reaction MoCp(CO)2(NO)* → MoCp(CO)(NO)* + CO* on Mo(321) precovered with 6.6 CO per nm², A = 1.67 nm²
functional: harmonic transition-state theory on optB88-vdW//rev-vdW-DF2
remark: the same calculation in rev-vdW-DF2 missed its lab check on clean surfaces' barriers; the saddle has no imaginary mode on a rigid slab; may be too fast, as any rise to the separated fragments isn't counted
log10 of the forward rate constant in s⁻¹ (200 °C): 9.3
log10 of the forward rate constant in s⁻¹ (300 °C): 10.0
log10 of the forward rate constant in s⁻¹ (400 °C): 10.5
log10 of the reaction probability per collision from the gas (300 °C, if the layer doesn't block it): 0.0

reaction Zr(Cp)* → Zr(cyclo[CCHCHCHCH])* + H* on Al-terminated D023-ZrAl3(110)
functional: harmonic transition-state theory on RPBE//rev-vdW-DF2
log10 of the forward rate constant in s⁻¹ (200 °C): -7.0
log10 of the forward rate constant in s⁻¹ (300 °C): -3.6
log10 of the forward rate constant in s⁻¹ (400 °C): -1.2
log10 of the backward rate constant in s⁻¹ (300 °C, per site at unit coverages): 2.7

the reaction SiCl2* → SiCl* + Cl* on Co/Si-terminated CoSi(100) precovered with 10.2 O per nm², 1.17 nm² cell
functional: harmonic transition-state theory on rev-vdW-DF2
remark: this method missed its lab check on clean surfaces' barriers; the surface itself rearranges; the layer rearranges into a lower form than its reference; the saddle has no imaginary mode on a rigid slab; counts from the reactant's rearranged layer; may include a further rebuilding of the surface
log10 of the forward rate constant in s⁻¹ (200 °C): 12.4
log10 of the forward rate constant in s⁻¹ (300 °C): 12.4
log10 of the forward rate constant in s⁻¹ (400 °C): 12.4

reaction O2* → 2 O* on Ir(111) precovered with 2.5 Me-amd per nm², 1.61 nm² cell, Me-amd: N,N'-dimethylacetamidinate
functional: harmonic transition-state theory on r²SCAN+rVV10//rev-vdW-DF2
remark: the same calculation in rev-vdW-DF2 missed its lab check on clean surfaces' barriers; an adsorbed state may be short-lived
log10 of the forward rate constant in s⁻¹ (200 °C): 11.8
log10 of the forward rate constant in s⁻¹ (300 °C): 12.0
log10 of the forward rate constant in s⁻¹ (400 °C): 12.2